Computed values

[r2SCAN+rVV10] HgNpSnCl6 [P312]: ab-plane effective electron mass = 38 mₑ, electron effective mass along c = 36 mₑ
[r2SCAN+rVV10] C17H14O5S [P-1]: electron effective mass along an axis tilted 2 degrees from [1−10] = 1.8 mₑ, electron effective mass along an axis tilted 3 degrees from [110] = 4.8 mₑ
[r2SCAN] LiCuHfSeS2 [Cmcm]: electron effective mass along a = 0.24 mₑ, electron effective mass along c = 2.6 mₑ, electron mass parallel to the b-axis = 3.0 mₑ
[r2SCAN+rVV10] Rb2RuBr2Cl4 [I4/mmm]: ab-plane effective electron mass = 3.6 mₑ, electron effective mass along c = 3.1 mₑ
[r2SCAN+rVV10] C11H7Cl2NS [P21]: electron mass parallel to the b-axis = 3.4 mₑ, electron effective mass along an axis tilted 5 degrees from [10−1] = 3.8 mₑ, electron effective mass along an axis tilted 15 degrees from [101] = 8.8 mₑ
[r2SCAN+rVV10] Rb4AuI2Br [P2/m]: electron mass parallel to the b-axis = 0.42 mₑ, conduction-band effective mass at 16° from the c axis = 1.1 mₑ, electron effective mass m* along a direction tilted 16° from the reciprocal axis a* = 5.0 mₑ
[r2SCAN] RbZn2(BO3)Cl2 [R32]: ab-plane effective electron mass = 0.50 mₑ, electron effective mass along c = 0.53 mₑ
[r2SCAN+U] TlSn2MoF8 [P-1]: electron effective mass along an axis tilted 20 degrees from [11−1] = 0.39 mₑ, electron effective mass along an axis tilted 26 degrees from [1−11] = 0.73 mₑ, electron effective mass along an axis tilted 11 degrees from [011] = 2.0 mₑ